Computed values

formula	symmetry	method	remark	result
FrCdCl<sub>3</sub>	Pm-3m	r2SCAN+rVV10	-	CBM effective mass 0.28 m₀
Rh3Pb2Se2	R-3m	r2SCAN	-	ε<sub>2</sub>^inter(3 eV) 17; ε<sub>2</sub>^inter(5 eV) 8.0
CaLaAuTe<sub>3</sub>	Cmcm	r2SCAN+rVV10	-	V<sub>zz</sub>(Ca) -1.24 ×10²¹ V/m²; Ca quadrupolar asymmetry parameter η<sub>Q</sub> 0.51; Ca NQCC (absolute value) 1.22 MHz; highest Ca NQR frequency 0.255 MHz; V<sub>zz</sub>(La) -2.04 ×10²¹ V/m²; La quadrupolar asymmetry parameter η<sub>Q</sub> 0.65
La2TcO5	I4/m	r2SCAN	-	average Bader volume of La 18.2 Å³; average Bader volume of Tc 12.3 Å³; average Bader volume of O 14.1 Å³
FeC<sub>6</sub>O<sub>4</sub>Cl<sub>2</sub>·3H<sub>2</sub>O	C2/c	r2SCAN+U+rVV10	-	elastic constant C<sub>44</sub> 7.7 GPa; elastic constant C<sub>55</sub> 26.3 GPa; elastic constant C<sub>66</sub> 11.5 GPa; elastic constant C<sub>15</sub> 11.1 GPa; elastic constant C<sub>25</sub> 0.0 GPa; elastic constant C<sub>35</sub> 23.9 GPa
Zr6SnC	R-3	r2SCAN	metallic, and in good metals electrons carry most of the heat	K/G 2.09; v<sub>l</sub> 5.14 km s⁻¹; shear-wave speed c<sub>s</sub> 2.78 km s⁻¹; v<sub>m</sub> 3.10 km s⁻¹; Debye temperature θ<sub>D</sub> 334 K; κ<sub>ph</sub>,min 0.78 W m⁻¹ K⁻¹
Ti5FeZn4	P4/mmm	r2SCAN	-	Ti 3d PDOS at E<sub>F</sub> (states/eV/Ti atom) 0.57; Fe 3d PDOS at E<sub>F</sub> (states/eV/Fe atom) 0.33; Zn 3d PDOS at E<sub>F</sub> (states/eV/Zn atom) 0.008
Ge<sub>2</sub>W<sub>9</sub>O<sub>27</sub>	Cm	HSE06	-	largest unsigned sphere-projected magnetic moment among tungsten sites 0.35 Bohr magnetons